First-principles data

1. Gd₃ZrO (gadolinium zirconium oxide) (No. 221): DFT (r2SCAN) volume 23.6 Å³/atom
2. B₁₈OsRe₅ScTi₁₄ (No. 6): DFT (r2SCAN) volume 10.6 Å³/atom